Task: estimate the HSE06-D3(BJ)//r²SCAN+rVV10 result for the reaction O-[C3H9Si]* + Ru(EtCp)2 → O-Ru(EtCp)* + [C3H9Si]EtCp (Ru(EtCp)2 = bis(ethylcyclopentadienyl)ruthenium) at a full inhibitor layer of hexamethyldisilazane (bound by SiMe3(NHSiMe3) + H* → SiC3H9* + SiC3H11N; 2.8 per nm²) on amorphous SiO2 surface bearing 4.1 OH groups per nm² (surface cell area 1.45 nm²) (remark: not checked against measurements; from a constrained structure, not a true saddle; one patch of a glass that a learned potential made; the slab has a lower form).
Answer: ETS − E(separated reactants) 3.78 eV and Ea from the adsorbed state 4.39 eV

Task: estimate the ωB97X-D3(BJ) result for the gas-phase reaction HfI4 + Si(OH)(OSiH3)3 → Hf(OH)I3 + SiI(OSiH3)3 (second reactant: a molecular model of a lone silanol; surface modeled: silica).
Answer: bond length r(Hf–I) (reactant 1, reacting bond) 2.64 Å, Mayer bond order in reactant 1 of the Hf–I bond involved in the reaction 1.26, Hirshfeld stockholder charge of the first reactant's hafnium atom 0.39 e, length of the reacting Si–O bond in the second reactant 1.63 Å, second-reactant Mayer bond order for the Si–O bond that undergoes reaction 1.34 and Hirshfeld charge of the reacting Si atom in the second reactant 0.61 e

Task: estimate the r²SCAN+rVV10 result for H2O adsorbed on a full inhibitor layer of acetylacetone (enol) (bound by Hacac + OH* → C5H7O2* + H2O; 3.0 per nm²) on hydroxylated monoclinic ZrO2(-111), with 4.5 bridging OH per nm² (1.33 nm² cell).
Answer: dipole moment change per cell upon adsorption (positive end outward = positive) 0.07 e Å, ZPE correction to the adsorption energy 0.13 eV and molar entropy of adsorption (harmonic) at 250 °C and 1 bar -157 J/(mol K)

Q: What does HSE06 on r²SCAN geometries give for an O atom (neighbours Ga at 1.87 Å (which has 3 O), In at 2.12 Å (6 O), In at 2.21 Å (6 O); 3.26 Å from the defect) at an O vacancy holding one H (charge 0; as H on metal; the missing O was bonded to 2 Ga and 1 Zn; nearest metals Zn at 1.8 Å, Ga at 1.9 Å, Ga at 1.9 Å, Zn at 3.2 Å and In at 3.3 Å) in amorphous InGaZnO4 (remark: not checked against measurements; a learned potential made the glass; it may ionize in a larger cell; this form is never the stable one in HSE06)?
A: The A_iso(¹⁷O) is -58.9 MHz, the smallest-magnitude principal component of the oxygen-17 hyperfine interaction is -52.3 MHz, the ¹⁷O hyperfine coupling Ayy (intermediate-magnitude principal value) is -52.5 MHz and the ¹⁷O hyperfine principal value (largest in magnitude) is -72.1 MHz.

Task: estimate the ωB97M-V with measured sublimation enthalpies and rev-vdW-DF2's formation energy of the solid result for the reaction 2 Co(acac)3(g) + 9 Al(CH3)3(g) → Co2Al9(s) + 1/2 CH3CHCH2(g) + 27/2 C2H4(g) + 12 CO(g) + 33/2 CH4(g) (acac: acetylacetonate) (remark: this method missed its lab check).
Answer: reaction enthalpy at 298 K 7.93 eV

Task: estimate the HSE06-D3(BJ)//r²SCAN+rVV10 result for the reaction Ni* + Cl* + Hhfac(g) → Ni(hfac)* + HCl(g) at a top Ni atom (originally bonded to 5 Cl) on NiCl2(10-14) (1.44 nm² cell) (remark: not checked against measurements).
Answer: reaction energy for uptake of the ligand 0.54 eV

Task: estimate the r²SCAN+rVV10 result for ZrO2:Y (Pca2₁, 6.25% cation-site substitution, 1.56% of O sites vacant for charge balance) ((111) epitaxial film, biaxial strain of -3%, alloy modelled by one Zr30Y2O63 SQS, spatially uniform switching where the spacer layers turn polar and the polar layers turn into spacers).
Answer: mean anion displacement relative to the cations 0.562 Å and mean effective charge of an anion over its switching displacement -1.98 e

Q: What does r²SCAN+rVV10 give for a polar o-phase (Pca21) Hf0.5Zr0.5O2 (011) film with 8 layers of metal ions and vacuum on both sides (1 O removed per 37 Å² on each side and 2 F added for each one removed, polar axis along [001], Hf and Zr on alternating planes, faces identified by the as-cut polarization) (remark: not checked against measurements; the film left that phase as it relaxed, and what it became depends on the search)?
A: The relaxation of the metal-layer spacing d_7,8 compared with the bulk crystal (first layer on the positive side of the polarization) is -16.2 %.

Task: estimate the RPBE result for F interstitial at the 1/3⟨11-20⟩{1-100} edge dislocation in hexagonal Co (P63/mmc) (1/3⟨11-20⟩(1-100) slip system, line direction ξ = [0001], 1 defect per 8.2 Å of line length).
Answer: distance between F and its closest neighboring atom in the bulk 1.94 Å and Hirshfeld magnetic moment of F in the bulk 0.11 μ_B

Q: What does CCSD(T)//ωB97X-D3(BJ) give for the gas-phase dissociative ionization e⁻ + TiCpF → TiF⁺ + Cp + 2 e⁻ (remark: not checked against measurements)?
A: The thermochemical reaction threshold ΔE(0 K) is 11.62 eV.

Task: estimate the DD-PBE0 result for oxygen vacancy (V_O) in amorphous indium gallium zinc oxide with In:Ga:Zn = 4:1:1 (site-averaged) (remark: a learned potential made the glass; not checked against measurements; leaves out sites that trap nothing, so probably too deep for the whole film; some of its traps are shallow in r2SCAN, and may ionise in a larger cell).
Answer: (+2/0) defect level below the bottom of the conduction band -0.08 eV, energy separation EC − ET for the +2/0 transition, each charge state having made any downhill hop -0.30 eV and thermodynamic +2/0 transition level measured down from the CBM, both charges on a single site 0.10 eV

Q: What does HSE06 hybrid DFT give for a ruthenium interstitial in ferroelectric LiNbO3 (remark: a lower state may be missing; the guest may have taken a host atom's site; this method missed its lab check on levels)?
A: The FWHM at room temperature of the luminescence from hole capture by a centre of charge +3 is 0.71 eV.

Task: estimate the r²SCAN+rVV10 result for the surface obtained from fluorinated wurtzite ZnO(0001) (bridging F density 5.6 nm⁻²) by substituting 2 F per O at a density of 3.7 O nm⁻² (1.08 nm² supercell) (remark: the polar slab has an unscreened field).
Answer: mean Bader charge before modification of surface Zn bonded to 1 F of the added atoms 1.29 e, mean atoms-in-molecules (AIM) Bader charge after the modification for surface Zn having 1 added F in its coordination shell 1.33 e, mean bond distance ⟨r⟩ before surface treatment for the surviving backbonds to F and O of a surface Zn atom to which the treatment attaches 1 new F 1.976 Å and average length of intact back bonds to F and O after modification, for surface Zn bonded to 1 added F 1.968 Å

Q: What does PBE0-D3(BJ)//ωB97X-D3(BJ) give for the gas-phase ion-pair formation e⁻ + PtO → Pt⁺ + O⁻ + e⁻ (remark: not checked against measurements; includes a large, rough spin-orbit shift)?
A: The thermochemical reaction threshold ΔE(0 K) is 11.54 eV.

Task: estimate the RPBE + dilute-defect thermodynamics result for trigonal Pd2Al3 (P-3m1) (Al-rich by 0.2 at.%) (remark: the same calculation in r2SCAN missed its lab check on diffusion in compounds).
Answer: effective activation energy of Al vacancy diffusion along the c axis at 300 °C (formation + migration) 2.92 eV and apparent activation energy for diffusion parallel to c by the Al interstitial mechanism at 300 °C, formation and migration energies combined 0.75 eV

Task: estimate the CCSD(T)//ωB97X-D3(BJ) result for gaseous Mn(OAc) (name: (acetato)manganese) (remark: not checked against measurements).
Answer: ionisation energy (vertical) 7.34 eV, IE_ad 7.06 eV, EA_vert 0.75 eV, electron affinity (adiabatic) 0.78 eV and anion vertical detachment energy 1.24 eV

Q: What does HSE06 hybrid DFT give for HfO2:(In,Nb) in the polar Pca2₁ phase, on 3.12% and 3.12% of cation sites respectively (fully relaxed, single Hf30InNbO64 SQS) (remark: not checked against measurements)?
A: The a is 5.248 Å, the unit-cell dimension along the b axis is 5.032 Å and the c-axis lattice constant is 5.062 Å.

Task: estimate the r²SCAN+rVV10 result for a C atom (bonded to 3 F and C) of gaseous 2,2,2-trifluoroethanol (CF3CH2OH) (isolated, in vacuum).
Answer: shortest C–F bond length 1.34 Å, longest C–F bond 1.35 Å and C–C bond length 1.51 Å

Q: What does RPBE give for a fully strained (unrelaxed in-plane) epitaxial Cu layer on V(100) (remark: the same calculation in r2SCAN+rVV10 missed its lab check on wetting; the slab's magnetism may be an artefact)?
A: The layer 1 addition energy per atom, relative to the equilibrium bulk metal (negative: wets) is -0.26 eV, the energy per atom to add ML 2, referenced to strain-free bulk metal is -0.10 eV, the energy per atom to add ML 3, referenced to strain-free bulk metal is 0.07 eV, the change in surface free energy from the first ML at 0 K, with the metal chemical potential set to the bulk metal is -0.46 J/m², the adsorption energy per atom of the first monolayer, free-atom reference (positive = exothermic) is 3.30 eV and the energy per atom to bury the first monolayer beneath the top substrate layer is 0.87 eV.

Q: What does TASK on r²SCAN geometries give for heavily doped SiGe (F-43m) with 3.12% substitution of Ge by Bi ([Bi] = 7.3×10²⁰ cm⁻³) (ordered alloy phase, periodic dopants in the neutral charge state, undoped r2SCAN lattice vectors, spin-orbit effects omitted) (remark: the same calculation in HSE06 missed its lab check)?
A: The height of the Fermi level above the valence band top is 1.225 eV.

Q: What does ωB97M-V//ωB97X-D3(BJ) give for the gas-phase dissociation TaO2H⁺ (rearranged) → Ta(O)H + O⁺ (remark: not checked against measurements; a ground state's spin is unsure)?
A: The fragmentation energy at 0 K is 13.06 eV.

Task: estimate the RPBE result for a single Ni atom adsorbed on a two-monolayer pseudomorphic Ni film on Cu(100) (remark: the same calculation in r2SCAN+rVV10 missed its lab check on metal adatoms; the added element's arrangement is assumed).
Answer: Eb of the adatom relative to the free atom (negative = bound) -3.540 eV

Q: What does PBE0-D3(BJ)//ωB97X-D3(BJ) give for the gas-phase dissociative electron attachment e⁻ + Ti(iPr)Cl3 → Ti(iPr)Cl2 + Cl⁻ (remark: not checked against measurements)?
A: The thermochemical reaction threshold ΔE(0 K) is 0.70 eV.

Task: estimate the rev-vdW-DF2 result for Mo* on F-precovered, Si-terminated tetragonal MoSi2(112) (12.1 F/nm²) (supercell area of 1.24 nm²) (remark: the surface itself rearranges; an adsorbed atom has sunk below the surface; may include a further rebuilding of the surface).
Answer: net QTAIM charge on the adsorbate 0.61 e, adsorption-induced work function change -0.32 eV and ω_max of the adsorbate (harmonic) 193 cm-1